Within r2SCAN+rVV10, W substituting for Ni at the coincidence interface of NiAl(110) with two sheets of graphene (substituting on the most open Ni site, one solute atom per 1.04 nm², matched at 9:20 surface cells, rotated by 30°, graphene strained by 0.8% and -1.2%) (remark: not checked against measurements; an idealized interface, with no sites tried inside the graphene) is found to have an E_seg vs. substitutional solute in bulk NiAl (E_seg < 0: segregation favored) of -0.14 eV.

Within RPBE, Ta occupying a Ni site at the coincidence-site-lattice Σ9 (221)[1-10] symmetric tilt boundary in CsCl-type NiAl (one solute atom per 0.74 nm²) (remark: not checked against measurements) is found to have a solute binding energy at the most stable site relative to a substitutional site in bulk NiAl, negative if bound of -1.20 eV.